{"compound": "monoclinic NbVW₂", "space_group": "Cm", "method": "r2SCAN", "average DOS within approximately ±0.4 eV of the Fermi level [states/eV per atom]": 0.770}
{"compound": "rhombohedral RbSbF₆", "space_group": "R3̄", "system": "-1.2% (101̄0) biaxial strain", "method": "GW (G0W0@PBEsol)", "calculated E_g^dir [eV]": 9.498}
{"compound": "SnSiGe2", "space_group": "P3m1", "system": "+2.4% uniaxial strain along [11-20]", "method": "r2SCAN", "min. optical phonon freq. at Γ (imag. as negative) [1/cm]": 44.12}
{"compound": "tetragonal Tl₁₂NFBr₈", "space_group": "P4/m", "system": "strained +4.5% in shear between [001] and [100]", "method": "SevenNet-l3i5 (machine-learned potential)", "strain energy per atom [meV atom⁻¹]": 1.183, "shear stress τ [GPa]": 0.242}
{"compound": "fluorite-type Al₂Cu", "space_group": "Fm3̄m", "method": "PBE", "average DOS within approximately ±0.2 eV of the Fermi level [states/eV per atom]": 0.286, "⟨v_F⟩ [10⁵ m/s]": 11.33}
{"compound": "Pb2ZrRuO6", "space_group": "P4/mmm", "method": "SevenNet-0 (machine-learned potential)", "remark": "without LO-TO splitting", "highest-frequency Γ mode without LO–TO splitting [1/cm]": 636}
{"compound": "Co2MoVP4", "space_group": "P-6m2", "method": "MACE-MPA-0 (machine-learned potential)", "min. optical phonon freq. at Γ (imag. as negative) [1/cm]": 126.3}
{"compound": "trigonal Cd₂HgS₃", "space_group": "P3m1", "system": "-1% (0001) biaxial strain", "method": "PBE", "hole conductivity effective mass (directional harmonic mean) [m0]": 0.153, "strain energy per atom [meV atom⁻¹]": 1.818, "average in-plane normal stress (+ tensile, − compressive) [GPa]": -0.953}
{"compound": "tetragonal Ba₂TiSnO₆", "space_group": "P4/mmm", "system": "+2% (001) biaxial strain", "method": "AM05", "strain energy per atom [meV atom⁻¹]": 9.342, "average in-plane normal stress (+ tensile, − compressive) [GPa]": 5.752}
{"compound": "Ag5Cl3I2", "space_group": "Immm", "system": "+3% biaxial strain in the (001) plane", "method": "GFN1-xTB (tight binding)", "strain energy per atom [meV atom⁻¹]": 7.726, "average in-plane normal stress (+ tensile, − compressive) [GPa]": 1.664}
{"compound": "HfCoSi", "space_group": "F-43m", "method": "revTPSS", "magnetic moment [μ_B/atom]": 0.32}
{"compound": "hexagonal ordered In₀.₅Ga₀.₅Se", "space_group": "P6₃mc", "method": "PET-OMat-S+D3(BJ) (machine-learned potential)", "K_0 [GPa]": 30}